Simulation summary

When SnInNa (P6₃mc) is calculated with HSE06, the theoretical band gap is 0.0 eV.

When CoCuSe₄ (P2₁/c) is calculated with r2SCAN, the DOS(EF) is 0.34 per eV per atom.

When Ca4Au3Sb (I4/mmm) is calculated with r2SCAN (remark: metallic, and in good metals electrons carry most of the heat), the K/μ is 2.03, the longitudinal elastic wave velocity (vl) is 3.44 km/s, the vt is 1.87 km/s, the vm is 2.09 km/s, the Debye temperature is 213 K and the minimum lattice contribution to the thermal conductivity is 0.47 W/m-K.

When TiYAsO (P4/nmm) is calculated with r2SCAN, the reflectance at a wavelength of 450 nm is 33 %, the reflectance at a wavelength of 550 nm is 27 %, the reflectance at a wavelength of 633 nm is 25 % and the reflectance at a wavelength of 650 nm is 25 %.

We ran r2SCAN on Al₃AuBa (Cmcm) (remark: metallic, and in good metals electrons carry most of the heat) and found that its K/μ is 1.81, its longitudinal elastic wave velocity (vl) is 4.34 km/s, its vt is 2.45 km/s, its vm is 2.72 km/s, its Debye temperature is 286 K and its minimum lattice contribution to the thermal conductivity is 0.64 W/m-K.

When Sn₂Ni₂Ca (I4/mmm) is calculated with r2SCAN, the bare plasma frequency ωpl is 5.17 eV, the vF,rms is 5.85 ×10⁵ m/s, the ρλ is 11.1 ×10⁻¹⁶ Ω m², the lowest Drude plasma frequency is 5.09 eV, the maximum plasma energy ħω_p is 5.20 eV and the resistivity–mean free path product along the best axis is 10.4 ×10⁻¹⁶ Ω m².

We ran r2SCAN on Bi3AsS6 (Cmc21) and found that its band gap Eg neglecting spin-orbit coupling (r2SCAN) is 1.60 eV.

When PuCaRbCl₆ (P3̄1c) is calculated with r2SCAN+rVV10, the heat of formation is -2.5 eV per atom.

When Y5AuSe4 (I4/m) is calculated with HSE06, the theoretical band gap is 0.0 eV.

We ran r2SCAN+rVV10 on C₁₂H₁₃BrO₂ (C2) and found that its C–H nearest-neighbor distance is 1.08 Å, its C–O nearest-neighbor distance is 1.21 Å, its smallest carbon–carbon separation d_min is 1.39 Å and its C–Br nearest-neighbor distance is 1.91 Å.

We ran r2SCAN on Sn₂CoMg₂ (C2/c) and found that its heat of formation is 0.0 eV per atom.

When NiNb₂S₆ (C2/m) is calculated with r2SCAN+rVV10, the volume is 19 Å3/atom.

We ran r2SCAN on Ta6WRh (I4/mmm) and found that its Bader volume averaged over Ta sites is 16.4 Å³, its Bader volume averaged over W sites is 19.3 Å³ and its Bader volume averaged over Rh sites is 19.1 Å³.

When MnLa₂SbO₇ (Imma) is calculated with r2SCAN+U, the volumetric mass density is 6.34 g/cm³.

We ran r2SCAN on NiPtCuGa (Pmmm) and found that its width of the hyperbolic region is 0.00 eV and its average imaginary part of the interband relative permittivity (800–2500 nm) is 55.

When Sc2GeAs (R-3m) is calculated with r2SCAN, the As 4s orbital occupancy per atom is 1.6, the barycentre of the filled part of the As 4s band referenced to the Fermi energy is -10.66 eV, the As 4p orbital occupancy per atom is 4.0 and the barycentre of the filled part of the As 4p band referenced to the Fermi energy is -2.55 eV.

When VBa₂Se₃F₂ (Pnma) is calculated with r2SCAN, the F 2p orbital occupancy per atom is 5.7 and the F 2p-band center vs. VBM (occupied states) is -4.66 eV.

We ran r2SCAN on NaAgC2 (P4/mmm) and found that its smallest carbon–carbon separation d_min is 1.24 Å, its Ag–C nearest-neighbor distance is 2.04 Å and its Na–C nearest-neighbor distance is 2.70 Å.

When La₃Ca₃Si₄ (Amm2) is calculated with r2SCAN, the DOS(EF) is 0.45 per eV per atom.

When Ga₇Cu₅Sc (Imm2) is calculated with r2SCAN, the shear modulus G is 56.9 GPa, the Young's modulus is 146 GPa, the ν is 0.28, the volumetric mass density is 7.57 g/cm³, the bulk modulus under hydrostatic loading is 112 GPa and the elastic anisotropy (universal index) is 0.16.

We ran r2SCAN on HfSc₄Y (Amm2) and found that its logarithmic volume derivative of the magnetic moment is 1.17 and its bulk modulus under hydrostatic loading is 58.1 GPa.

When Ti3Zn (Pm-3m) is calculated with r2SCAN, the unscreened Drude plasma frequency ħω_p is 2.63 eV, the lowest-energy plasmon is 15.73 eV, the quasi-static Q_LSPR (−ε1/ε2) at 633 nm is 0.25, the solar absorptance of an opaque sample is 40 %, the luminous transmittance of a 10 nm thick film is 26 % and the average imaginary part of the interband relative permittivity (800–2500 nm) is 47.

We ran r2SCAN on TlCd₃Ba₄ (I4/mmm) and found that its imaginary part of the interband dielectric function at 3 eV is 3.3 and its imaginary part of the interband dielectric function at 5 eV is 2.4.

When the Mössbauer hyperfine parameters of 119Sn in Sn₃AlNi₁₂ (P4/mmm) is calculated with r2SCAN, the mean IS (vs. CaSnO₃ or SnO₂) is 1.41 mm/s.